Formula & Case & Method & Remark & Result \\
\hline
native oxide of tungsten, modeled as amorphous WO$_3$ with 4.1 OH per nm² & reaction Hf(NMe2)4 → HfC8H24N4(H2)* (in which the surface's O-H bond parts, with what it took from the surface in brackets; Hf(NMe2)4 = tetrakis(dimethylamido)hafnium) at a full inhibitor layer of trimethoxy(propyl)silane (bound by Si(nPr)(OMe)3 + H* → SiC5H13O2* + CH4O; 2.0 per nm²), less one molecule per cell,, in-plane cell area 1.46 nm², pressure of the gas 10 Pa & transition-state theory on r2SCAN+rVV10 & not checked against measurements; from a constrained structure, not a true saddle; one patch of a glass that a learned potential made; with estimated vibrations & log10 of the prefactor of the reaction from the adsorbed state in s⁻¹ (250 °C) 9.6; log10 of the rate constant of the reaction from the adsorbed state in s⁻¹ (250 °C) -26.1 \\
a-Al$_2$O$_3$ with an OH site density of 7.2 sites/nm² & reaction O-[C4H12NSi]* + WF6 → O-WF5* + [C4H12NSi]F at a full inhibitor layer of bis(dimethylamino)dimethylsilane (bound by SiMe2(NMe2)2 + H* → SiC4H12N* + C2H7N; 1.8 per nm²), less one molecule per cell,, in-plane cell area 1.11 nm², pressure of the gas 10 Pa & transition-state theory on r2SCAN+rVV10 & not checked against measurements; an unconfirmed saddle; one patch of a glass that a learned potential made; other bonds change too; the slab has a lower form; with estimated vibrations & log10 of the prefactor of the reaction from the adsorbed state in s⁻¹ (400 °C) 12.5; log10 of the rate constant of the reaction from the adsorbed state in s⁻¹ (400 °C) 6.5 \\
a-SiO$_2$ with an OH site density of 4.1 sites/nm² & reaction O-H* + RuO4 → O-RuO3(OH)* at a full inhibitor layer of butyl(dimethylamino)dimethylsilane (bound by SiMe2(nBu)(NMe2) + H* → SiC6H15* + C2H7N; 2.1 per nm²), less one molecule per cell,, in-plane cell area 1.45 nm², pressure of the gas 10 Pa & transition-state theory on r2SCAN+rVV10 & not checked against measurements; one patch of a glass that a learned potential made; the slab has a lower form; with estimated vibrations & log10 of the prefactor of the reaction from the adsorbed state in s⁻¹ (250 °C) 11.2; log10 of the rate constant of the reaction from the adsorbed state in s⁻¹ (250 °C) -1.7 \\
bare copper(111) & reaction [C11H19O2]* + HfCp(NMe2)3 → NMe2* + [C11H19O2]Hf(C5H5)(NMe2)2* (HfCp(NMe2)3 = (cyclopentadienyl)tris(dimethylamido)hafnium) at a full inhibitor layer of 2,2,6,6-tetramethyl-3,5-heptanedione (enol) (bound by Hthd → C11H19O2* + ½ H2; 1.3 per nm²), in-plane cell area 1.48 nm², pressure of the gas 10 Pa & transition-state theory on r2SCAN+rVV10 & not checked against measurements; from a constrained structure, not a true saddle; the top may be a constrained point on the way into the layer; with estimated vibrations & log10 of the prefactor of the reaction from the adsorbed state in s⁻¹ (250 °C) 12.7; log10 of the rate constant of the reaction from the adsorbed state in s⁻¹ (250 °C) -2.4 \\
bare Ru(0001) & reaction Hf(OtBu)4 → Hf(OtBu)3* + OtBu* (Hf(OtBu)4 = tetrakis(tert-butoxo)hafnium) at a full inhibitor layer of butylphosphonic acid (bound by BuPO3H2 → PC4H10O3* + ½ H2; 5.7 per nm²), 1.57 nm² cell, gas at 10 Pa & transition-state theory on r2SCAN+rVV10 & not checked against measurements; a surface atom is drawn up, over an unknown barrier; from a constrained structure, not a true saddle; the reference layer relaxed to a lower form; with estimated vibrations & log10 of the prefactor of the reaction from the adsorbed state in s⁻¹ (250 °C) 11.8; log10 of the rate constant of the reaction from the adsorbed state in s⁻¹ (250 °C) -59.1 \\
amorphous Si3N4 with 4.3 NH2 and 4.3 NH per nm² & reaction [CHO2]* + MoCl5 → Cl* + [CHO2]MoCl4 at a full inhibitor layer of HCOOH (bound by HCOOH + NH2* → CHO2* + NH3; 4.3 per nm²), less one molecule per cell,, 1.16 nm² cell, gas at 10 Pa & transition-state theory on r2SCAN+rVV10 & not checked against measurements; an unconfirmed saddle; its edge-sharing tetrahedra may be unusually reactive; one patch of a glass that a learned potential made; the slab has a lower form; with estimated vibrations & log10 of the prefactor of the reaction from the adsorbed state in s⁻¹ (400 °C) 13.2; log10 of the rate constant of the reaction from the adsorbed state in s⁻¹ (400 °C) -0.6 \\
bare cobalt(0001) & reaction Hf(NMe2)4 → Hf(NMe2)3* + NMe2* (Hf(NMe2)4 = tetrakis(dimethylamido)hafnium) at a full inhibitor layer of 3-hexyne (bound by hexyne → C6H9* + ½ H2; 3.4 per nm²), in-plane cell area 1.47 nm², pressure of the gas 10 Pa & transition-state theory on r2SCAN+rVV10 & not checked against measurements; from a constrained structure, not a true saddle; with estimated vibrations & log10 of the prefactor of the reaction from the adsorbed state in s⁻¹ (250 °C) 9.9; log10 of the rate constant of the reaction from the adsorbed state in s⁻¹ (250 °C) -24.0 \\
a-HfO$_2$ with an OH site density of 6.7 sites/nm² & reaction HfCl4 → HfCl3* + Cl* at a full inhibitor layer of butylphosphonic acid (bound by BuPO3H2 + OH* → PC4H10O3* + H2O; 3.3 per nm²), less one molecule per cell,, in-plane cell area 1.19 nm², pressure of the gas 10 Pa & transition-state theory on r2SCAN+rVV10 & not checked against measurements; an unconfirmed saddle; one patch of a glass that a learned potential made; with estimated vibrations & log10 of the prefactor of the reaction from the adsorbed state in s⁻¹ (250 °C) 12.7; log10 of the rate constant of the reaction from the adsorbed state in s⁻¹ (250 °C) 10.2 \\
hydroxylated monoclinic ZrO2(-111), with 4.5 bridging OH per nm², carrying the product of O-H* + Ru(tmm)(CO)3 → O-Ru(CO)3(tmm·H)* & reaction Ru(CO)3(tmm·H)* + H2 → RuH(CO)3* + tmm·H2, in-plane cell area 1.33 nm², pressure of the gas 10 Pa & transition-state theory on r2SCAN+rVV10 & not checked against measurements; with estimated vibrations & log10 of the prefactor of the reaction from the adsorbed state in s⁻¹ (250 °C) 11.3; log10 of the rate constant of the reaction from the adsorbed state in s⁻¹ (250 °C) 0.2 \\
bare molybdenum(110) & reaction [C4H7O]* + Mo(PhEt)2 → [C4H7O]Mo(PhEt)* + PhEt (Mo(PhEt)2 = bis(ethylbenzene)molybdenum) at a full inhibitor layer of butanal (bound by butanal → C4H7O* + ½ H2; 5.9 per nm²), less one molecule per cell,, in-plane cell area 1.54 nm², pressure of the gas 10 Pa & transition-state theory on r2SCAN+rVV10 & not checked against measurements; from a constrained structure, not a true saddle; the true top may be higher; with estimated vibrations & log10 of the prefactor of the reaction from the adsorbed state in s⁻¹ (250 °C) 12.5; log10 of the rate constant of the reaction from the adsorbed state in s⁻¹ (250 °C) -16.7 \\
Si0.5Ge0.5(100)-(2×1), with one Cl on each dimer atom & reaction GeH4 → GeH3* + H*, 1.22 nm² cell, gas at 10 Pa & transition-state theory on r2SCAN+rVV10 & this method missed its lab check on sticking probabilities; one random arrangement of the alloy; with estimated vibrations & log10 of the prefactor of the reaction from the adsorbed state in s⁻¹ (250 °C) 11.0; log10 of the rate constant of the reaction from the adsorbed state in s⁻¹ (250 °C) -5.9 \\
bare tungsten(110) & reaction [C2H5O]* + Mo(CO)6 → [C2H5O]Mo(CO)5* + CO at a full inhibitor layer of ethanol (bound by EtOH → C2H5O* + ½ H2; 6.7 per nm²), less one molecule per cell,, in-plane cell area 1.48 nm², pressure of the gas 10 Pa & transition-state theory on r2SCAN+rVV10 & not checked against measurements; from a constrained structure, not a true saddle; the reference layer relaxed to a lower form; with estimated vibrations & log10 of the prefactor of the reaction from the adsorbed state in s⁻¹ (250 °C) 10.0; log10 of the rate constant of the reaction from the adsorbed state in s⁻¹ (250 °C) -24.9 \\
a-Ta$_2$O$_5$ with an OH site density of 4.7 sites/nm² & reaction Ru(acac)3 → Ru(acac)2* + acac* (Ru(acac)3 = tris(acetylacetonato)ruthenium), in-plane cell area 1.27 nm², pressure of the gas 10 Pa & transition-state theory on r2SCAN+rVV10 & this method missed its lab check on sticking probabilities; a lower path may exist; crowded by its periodic images; one patch of a glass that a learned potential made; other bonds change too; the saddle may be that of another motion; the slab has a lower form; with estimated vibrations & log10 of the prefactor of the reaction from the adsorbed state in s⁻¹ (250 °C) 13.6; log10 of the rate constant of the reaction from the adsorbed state in s⁻¹ (250 °C) -10.4 \\
a-TiO$_2$ with an OH site density of 4.1 sites/nm² & reaction O-H* + MoCl5 → O-MoCl4* + HCl at a full inhibitor layer of butylphosphonic acid (bound by BuPO3H2 + OH* → PC4H10O3* + H2O; 3.4 per nm²), less one molecule per cell,, in-plane cell area 1.46 nm², pressure of the gas 10 Pa & transition-state theory on r2SCAN+rVV10 & not checked against measurements; from a constrained structure, not a true saddle; one patch of a glass that a learned potential made; the reference layer relaxed to a lower form; with estimated vibrations & log10 of the prefactor of the reaction from the adsorbed state in s⁻¹ (400 °C) 13.2; log10 of the rate constant of the reaction from the adsorbed state in s⁻¹ (400 °C) -0.4 \\
bare NiAl(110) & reaction Hf(NMe2)4 → Hf(NMe2)3* + NMe2* (Hf(NMe2)4 = tetrakis(dimethylamido)hafnium) at a full inhibitor layer of aniline (bound by aniline → C6H6N* + ½ H2; 4.3 per nm²), less one molecule per cell,, 0.92 nm² cell, gas at 10 Pa & transition-state theory on r2SCAN+rVV10 & not checked against measurements; a structure isn't fully relaxed; a surface atom is drawn up, over an unknown barrier; crowded by its periodic images; from a constrained structure, not a true saddle; with estimated vibrations & log10 of the prefactor of the reaction from the adsorbed state in s⁻¹ (250 °C) 8.5; log10 of the rate constant of the reaction from the adsorbed state in s⁻¹ (250 °C) -17.6 \\
Si(100)-(2×1), with one H on each dimer atom & reaction SiHCl3 → SiHCl2* + Cl* (opening one of the surface's Si-Si bonds), 1.18 nm² cell, gas at 10 Pa & transition-state theory on r2SCAN+rVV10 & this method missed its lab check on sticking probabilities; a lower path may exist; with estimated vibrations & log10 of the prefactor of the reaction from the adsorbed state in s⁻¹ (250 °C) 12.4; log10 of the rate constant of the reaction from the adsorbed state in s⁻¹ (250 °C) -11.2 \\